orthorhombic Ag2MgSiTe4 in Pmn2_1 / DFT-r2SCAN / mass per unit volume 5.17 g/cm³ / signed distance to the hull of all other phases (positive above) 7 meV/atom / cohesive energy per atom 2.99 eV atom⁻¹
Cu2FeO2(BO3) in P21/c / r²SCAN+U / mass per unit volume 5.13 g/cm³ / signed distance to the hull of all other phases (positive above) 35 meV/atom
Mg5In2Ga in I4/mcm, (211) surface / DFT (LDA) / surface formation energy 0.7 J m⁻²
In2SeS2 in P-3m1 / r²SCAN+rVV10 / mass per unit volume 5.24 g/cm³ / signed distance to the hull of all other phases (positive above) 35 meV/atom / cohesive energy per atom 3.53 eV atom⁻¹